{"formula": "rock-salt BaSe", "sg": "Fm-3m, #225", "xc": "HSE06", "calculated direct gap Eg^dir [eV]": 3.07, "observed": "smallest direct gap 3.66 eV (NaCl type, single crystal, 2 K, direct gap at X point)"}
{"formula": "Ru1 Sb2 Te1", "sg": "P-1, #2", "xc": "HSE06", "calculated direct gap Eg^dir [eV]": 0.58, "observed": "Ru1 Sb2 Te1 (skutterudite, Im-3): band gap 1.2 eV"}
{"formula": "Lu1 Na1 O4 Ti1", "sg": "Pnma, #62", "xc": "r²SCAN", "calculated direct gap Eg^dir [eV]": 4.86}
{"formula": "chalcopyrite CuGaS2", "xc": "HSE06", "calculated direct gap Eg^dir [eV]": 2.20, "observed": "band gap 2.5 eV (chalcopyrite, 298 K)"}
{"formula": "O5 P2 Pr4 Zn2", "sg": "R-3m, #166", "xc": "HSE06", "remark": "4f levels left out", "calculated direct gap Eg^dir [eV]": 2.14}
{"formula": "SrMg2Bi2", "sg": "P-3m1", "xc": "HSE06", "calculated direct gap Eg^dir [eV]": 1.13}
{"formula": "rock-salt CaO", "xc": "HSE06", "calculated direct gap Eg^dir [eV]": 5.73, "observed": "smallest direct gap 6.88 eV (NaCl type, single crystal, 2 K, direct gap at X point)"}
{"formula": "Cs2 Se3 Si1", "sg": "C2/m, #12", "xc": "HSE06", "calculated direct gap Eg^dir [eV]": 3.26}
{"formula": "Be1 Li2 O4 Si1", "sg": "I-4, #82", "xc": "PBEsol", "calculated direct gap Eg^dir [eV]": 6.44}
{"formula": "Br1 O1 Y1", "sg": "P4/nmm, #129", "xc": "rev-vdW-DF2", "calculated direct gap Eg^dir [eV]": 4.31}
{"formula": "Pr1 Rb1 S2", "sg": "R-3m, #166", "xc": "HSE06", "remark": "4f levels left out", "calculated direct gap Eg^dir [eV]": 3.50}
{"formula": "N2 W1", "sg": "P-6m2, #187", "xc": "HSE06", "calculated direct gap Eg^dir [eV]": 2.00}